perovskite NdTiO3, for T = 300 K / r2SCAN+U / lattice thermal conductivity 5.8 W/(m K) / isotopically pure lattice thermal conductivity 5.9 W/(m K) / lattice thermal conductivity in 100 nm grains 4.0 W/(m K) / lattice thermal diffusivity 2.1 mm²/s / isochoric heat capacity 2.70 MJ/(m³ K) / heat capacity weighted anharmonic linewidth percent of frequency 2.1
TaN in I41md, at 300 K / DFT (r2SCAN) / lattice thermal conductivity 560 W/(m K) / isotopically pure lattice thermal conductivity 560 W/(m K) / lattice thermal conductivity in 100 nm grains 75 W/(m K) / lattice thermal diffusivity 190 mm²/s / isochoric heat capacity 2.88 MJ/(m³ K) / heat capacity weighted anharmonic linewidth percent of frequency 0.052 [experiment: TaN (hexagonal): thermal conductivity 8.31 W/(m K)]
SrCo2O4 in P21/m, monoclinic, for T = 300 K / r2SCAN+U / lattice thermal conductivity 23 W/(m K) / isotopically pure lattice thermal conductivity 23 W/(m K) / lattice thermal conductivity in 100 nm grains 13 W/(m K) / lattice thermal diffusivity 8.4 mm²/s / isochoric heat capacity 2.72 MJ/(m³ K) / heat capacity weighted anharmonic linewidth percent of frequency 0.65
TiVO4 in Pmn21, orthorhombic, for T = 600 K / r2SCAN+U / lattice thermal conductivity 5.8 W/(m K) / isotopically pure lattice thermal conductivity 5.9 W/(m K) / lattice thermal conductivity in 100 nm grains 4.7 W/(m K) / lattice thermal diffusivity 1.7 mm²/s / isochoric heat capacity 3.35 MJ/(m³ K) / heat capacity weighted anharmonic linewidth percent of frequency 5.5
Cu2MgGeTe4 in I-42m, at 300 K / r2SCAN+rVV10 / lattice thermal conductivity (a) 6.7 W/(m K) / lattice thermal conductivity (b) 6.7 W/(m K) / lattice thermal conductivity (c) 5.1 W/(m K)
MnHfSb2O8 in Cmmm, orthorhombic, for T = 600 K / r2SCAN+U / lattice thermal conductivity 9.1 W/(m K) / isotopically pure lattice thermal conductivity 9.1 W/(m K) / lattice thermal conductivity in 100 nm grains 6.3 W/(m K) / lattice thermal diffusivity 2.9 mm²/s / isochoric heat capacity 3.17 MJ/(m³ K) / heat capacity weighted anharmonic linewidth percent of frequency 2.6
AlSiS in R-3m, at 300 K / r2SCAN+rVV10 / lattice thermal conductivity (a) 42 W/(m K) / lattice thermal conductivity (b) 42 W/(m K) / lattice thermal conductivity (c) 3.4 W/(m K)
Ba3MgGe2 in Ibam, orthorhombic, for T = 600 K / DFT (r2SCAN) / lattice thermal conductivity (a) 0.63 W/(m K) / lattice thermal conductivity (b) 0.60 W/(m K) / lattice thermal conductivity (c) 0.61 W/(m K)